First-principles data

Co substituting for Mo at the coincidence interface of tetragonal MoSi2(110) with β-Si3N4(0001), one solute atom per 0.53 nm², matched at 3:1 surface cells, rotated by 29.9°, Si3N4 strained by 3.1% and 2.8% by r2SCAN (remark: not checked against measurements; an idealized interface, with no sites tried inside the Si3N4) -> solute binding energy at the most stable site relative to a substitutional site in bulk MoSi<sub>2</sub>, negative if bound -2.95 eV
Ti substituting for Si at the (211) twin boundary in C11b MoSi<sub>2</sub>, substituting for Si 1.2 Å from the boundary plane, one solute atom per 0.85 nm² by r2SCAN (remark: not checked against measurements) -> segregation energy E<sub>seg</sub> (zero: solute substituting in bulk MoSi<sub>2</sub>, negative: bound) -0.74 eV
As substituted for Si at the metastable variant of the coincidence-lattice interface joining tetragonal MoSi<sub>2</sub>(110) to O-terminated α-quartz SiO<sub>2</sub>(0001), substituting on the most compressed Si site, one solute atom per 1.59 nm², matched at 9:7 surface cells, rotated by 19°, SiO2 strained by 4.4% and 4% by r2SCAN (remark: not checked against measurements; an idealized interface, with no sites tried inside the SiO2; the partner has distorted; the clean interface may be only metastable; may not be fully relaxed; the host has moments that may be an artifact) -> segregation energy E<sub>seg</sub> (zero: solute substituting in bulk MoSi<sub>2</sub>, negative: bound) 1.45 eV
Al on the Si site at the tetragonal MoSi<sub>2</sub>(110)/Si-terminated 3C-SiC(111) coincidence interface, one solute atom per 0.71 nm², matched at 4:9 surface cells, rotated by 0.1°, SiC strained by -2% and -2.3% by RPBE (remark: not checked against measurements; an idealized interface, with no sites tried inside the SiC) -> solute binding energy at the most stable site relative to a substitutional site in bulk MoSi<sub>2</sub>, negative if bound -0.05 eV
C substituting for Si at the tetragonal MoSi<sub>2</sub>(110)/N-terminated WC-type TaN(0001) coincidence interface, substituting for Si 1.3 Å from the interface plane, one solute atom per 0.71 nm², matched at 4:9 surface cells, rotated by 0.1°, TaN strained by 2.8% and 2.5% by r2SCAN (remark: not checked against measurements; an idealized interface, with no sites tried inside the TaN; the solute relaxes over 1 Å off that site) -> segregation energy E<sub>seg</sub> (zero: solute substituting in bulk MoSi<sub>2</sub>, negative: bound) -1.78 eV
Mn on the Si site at the coincidence interface between tetragonal MoSi<sub>2</sub>(110) and Ti-terminated TiN(111), one solute atom per 0.71 nm², matched at 4:9 surface cells, rotated by 0.1°, TiN strained by 0.9% and 0.6% by RPBE (remark: not checked against measurements; an idealized interface, with no sites tried inside the TiN) -> solute binding energy at the most stable site relative to a substitutional site in bulk MoSi<sub>2</sub>, negative if bound -0.56 eV